Calculated properties

According to HSE06@PBE, a sheet of BiTeI in P3m1 (3 layers) (remark: doubtful) has a VBM depth below vacuum of 5.11 eV.